Simulation summary

learned potential, on a structure that it relaxed and DFT didn't predicts that tetragonal MgFe2Ge2(001) surface (I4/mmm, tetragonal) has a ΔE_ads of O* (MLFF energy, MLFF-optimised geometry) of -0.05 eV.